CaLaGaHfO6 [Pc] by r²SCAN => bulk elastic modulus 180 GPa